First-principles data

Crystal & Space group & Theory & Result \\
\hline
RbAg2TaS4 & Ama2 & r²SCAN+rVV10 & unsigned quadrupole coupling constant (QCC) of Ta 316 MHz; highest ν_NQR(Ta) 67.2 MHz \\
Ca2Pt6ZnB & R-3m & DFT (r2SCAN) & formation energy from the elements -0.76 eV per atom \\